Calculated properties

With r2SCAN, we obtain for P in place of Si at the interface of PtSi(110) on Si(111) (0.65×10¹⁴ per cm²) (remark: an idealized interface; this method failed its lab check) an interface segregation energy E_seg with respect to bulk Si of -0.54 eV and an E(solute at interface) − E(solute in bulk PtSi) of -1.21 eV.
Calculations on gold contact on GaAs, Au(001)/GaAs(001), with tellurium on the arsenic site at the interface (2D concentration of 1.56×10¹⁴ atoms per cm²) with HSE06 (remark: the reference site may not be converged; a lone dopant may differ; an idealized interface; the same calculation in r2SCAN failed its lab check on Si and Ge) yield an E(solute at interface) − E(solute in bulk GaAs) of -1.11 eV.
With r2SCAN, we obtain for substitutional In on the Si site at the WSi2(110)/Si(001) interface (2D concentration of 1.12×10¹⁴ atoms per cm²) (remark: an idealized interface; this method failed its lab check) an interface segregation energy E_seg with respect to bulk Si of -1.18 eV, an E(solute at interface) − E(solute in bulk WSi2) of -2.21 eV, an impurity energy in bulk WSi2 relative to bulk silicon of 1.04 eV and a change in electron barrier height upon doping of -0.06 eV.
With r2SCAN, we obtain for substitutional In on the Si site at the ScSi(010)/Si(001) interface (2D concentration of 0.42×10¹⁴ atoms per cm²) (remark: a nearly equal site gives another shift; the reference site may not be converged; an idealized interface; this method failed its lab check) an interface segregation energy E_seg with respect to bulk Si of -0.71 eV and an E(solute at interface) − E(solute in bulk ScSi) of -0.86 eV.
Calculations on Fe as an interstitial at the interface of SiO2 on Si(001), model with a dimer (1.69×10¹⁴ per cm²) with r2SCAN (remark: an idealized interface; this method failed its lab check) yield an interface segregation energy E_seg with respect to bulk Si of 0.09 eV and an upward shift of the SiO2 band edges relative to silicon caused by the dopant of -0.13 eV.
With HSE06, we obtain for gold contact on GaAs, Au(001)/GaAs(001), with carbon on the arsenic site at the interface (2D concentration of 1.56×10¹⁴ atoms per cm²) (remark: an idealized interface; the same calculation in r2SCAN failed its lab check on Si and Ge) an E(solute at interface) − E(solute in bulk GaAs) of -0.65 eV.
Calculations on substitutional As on the Si site at the TiSi(111)/Si(001) interface (2D concentration of 1.12×10¹⁴ atoms per cm²) with r2SCAN (remark: an idealized interface; this method failed its lab check) yield an interface segregation energy E_seg with respect to bulk Si of -0.90 eV, an E(solute at interface) − E(solute in bulk TiSi) of -0.63 eV, an impurity energy in bulk TiSi relative to bulk silicon of -0.27 eV and a change in electron barrier height upon doping of -0.01 eV.
With r2SCAN, we obtain for Cd incorporated on Ga or In sites at the In0.5Ga0.5As/InP(001) heterojunction interface (2D concentration of 1.43×10¹⁴ atoms per cm²) an E(solute at interface) − E(solute in bulk InP) of -0.22 eV, an E(solute at interface) − E(solute in bulk In0.5Ga0.5As) of 0.08 eV and an energy of partitioning from InP into In0.5Ga0.5As of -0.29 eV.
With r2SCAN, we obtain for As substituting for Si at the Si(001)/SiO2 interface (graded model) (2D concentration of 1.69×10¹⁴ atoms per cm²) (remark: a nearly equal site gives another shift; an idealized interface; this method failed its lab check) an interface segregation energy E_seg with respect to bulk Si of -0.01 eV.
Calculations on S substituting for Ge or Si at the interface between Si0.5Ge0.5 and the Ge(001) substrate (2D concentration of 1.55×10¹⁴ atoms per cm²) with HSE06 (remark: the alloy is an ordered stand-in) yield an interface segregation energy E_seg with respect to bulk Ge of -0.24 eV, an E(solute at interface) − E(solute in bulk Si0.5Ge0.5) of 0.03 eV and an impurity energy in bulk Si0.5Ge0.5 relative to bulk germanium of -0.27 eV.
Calculations on Mn in place of Al or Ga at the interface of AlN on GaN(0001) (2.85×10¹⁴ per cm²) with HSE06 (remark: a nearly equal site gives another shift) yield an E(solute at interface) − E(solute in bulk AlN) of 0.04 eV and a change in the band offsets of AlN relative to GaN of -0.23 eV.
With r2SCAN, we obtain for the Se-on-As substitutional defect at the interface of In0.5Al0.5As on (001)-oriented In0.5Ga0.5As (2D concentration of 1.44×10¹⁴ atoms per cm²) an E(solute at interface) − E(solute in bulk In0.5Ga0.5As) of 0.07 eV, an E(solute at interface) − E(solute in bulk In0.5Al0.5As) of -0.14 eV and an energy of partitioning from In0.5Ga0.5As into In0.5Al0.5As of 0.20 eV.
Calculations on Se in place of Ge or Si at the interface of NiSi0.5Ge0.5(10-1) on Si0.5Ge0.5(111) (0.94×10¹⁴ per cm²) with r2SCAN (remark: an idealized interface; this method failed its lab check) yield an E(solute at interface) − E(solute in bulk Si0.5Ge0.5) of -2.59 eV, an E(solute at interface) − E(solute in bulk NiSi0.5Ge0.5) of -1.72 eV and a change in electron barrier height upon doping of -0.05 eV.
With HSE06, we obtain for Li in an interfacial interstitial site of the Si0.5Ge0.5/Si(111) heterostructure (2D concentration of 1.95×10¹⁴ atoms per cm²) (remark: the alloy is an ordered stand-in) an interface segregation energy E_seg with respect to bulk Si of -0.03 eV, an E(solute at interface) − E(solute in bulk Si0.5Ge0.5) of 0.01 eV and an impurity energy in bulk Si0.5Ge0.5 relative to bulk silicon of -0.04 eV.
Calculations on TiC contact, (111) face, on the (000-1) face of 4H-SiC, with arsenic on silicon sites at the interface (2D concentration of 0.76×10¹⁴ atoms per cm²) with r2SCAN (remark: a nearly equal site gives another shift; the reference site may not be converged; an idealized interface; this method failed its lab check on Si and Ge) yield a dopant segregation energy, 4H-SiC bulk to interface of -0.25 eV.
With r2SCAN, we obtain for GaP on Si(001) with Sb incorporated on Si sites at the interface (2D concentration of 0.84×10¹⁴ atoms per cm²) an interface segregation energy E_seg with respect to bulk Si of 0.00 eV.